DFT results

Compound & Symmetry & Method & avg. Bader charge (Ag) [e] & avg. Bader charge (C) [e] & avg. Bader charge (O) [e] & avg. Bader charge (N) [e] & avg. Bader charge (H) [e] \\
\hline
monoclinic C$_{3}$HAg$_{2}$N$_{3}$O$_{3}$ & C2/c & r2SCAN+rVV10 & 0.62 & 1.95 & -1.25 & -1.31 & 0.55 \\